DFT results

crystal	space group	system	theory	remark	result
monoclinic HfO2	-	F dopant on an O site adjacent to an In dopant on a Hf site, ground-state configuration in each charge state	DFT (r2SCAN)	not checked against measurements	relaxation volume in charge state 0 3.1 Å^3; slope of the defect formation energy versus biaxial strain in the (001) plane (tensile positive) for charge state 0 -51 meV/%; dE_f/dε (uniaxial stress ∥ [100], tensile ε > 0, q = 0) -23 meV/%
monoclinic O2Zr	#14	Sc dopant on a Zr site, ground-state configuration in each charge state	hybrid DFT (HSE06)	not checked against measurements	defect relaxation volume in charge state -1 at E_F = E_VBM -0.2 Å^3; defect relaxation volume in charge state -1 at E_F = E_CBM 0.4 Å^3; strain derivative of the defect formation energy, dE_f/dε, for biaxial tension in the (001) plane, q = -1, E_F at the VBM -37 meV/%; strain sensitivity of the charged-state formation energy at the VBM, q = -1, uniaxial tensile stress along [100], signed per unit tensile strain -36 meV/%